DFT results

In7Al (Fm-3m) | r2SCAN+SOC (remark: doubtful) | density of states within about 0.4 eV of the Fermi level: 0.543 states/eV per atom
TaPt (Pmma) | TASK | density of states within about 0.4 eV of the Fermi level: 0.697 states/eV per atom
Mg2Sc4SnSi3 (Amm2) | SCAN+rVV10 | density of states within about 0.4 eV of the Fermi level: 0.377 states/eV per atom
Pt4In (C2/c), Zn substitutional on In, 1 in 6 | hybrid DFT (HSE06) | density of states within about 0.4 eV of the Fermi level: 0.460 states/eV per atom
Sn7Ge2Si7 (P2), Sb substitutional on Sn (site 4 of 5), 1 in 14 | DFT (PBEsol) | density of states within about 0.4 eV of the Fermi level: 0.190 states/eV per atom
TiTa2Nb6 (C2/m), neutral Ti vacancy, 36-atom cell | r2SCAN+SOC | density of states within about 0.4 eV of the Fermi level: 1.319 states/eV per atom
Mg2Sc6O (Fm-3m), Ni substitutional on Mg, 1 in 8 | DFT (r2SCAN) | density of states within about 0.4 eV of the Fermi level: 1.014 states/eV per atom
MAX-phase Ti2GaN | r2SCAN+rVV10 | density of states within about 0.4 eV of the Fermi level: 0.410 states/eV per atom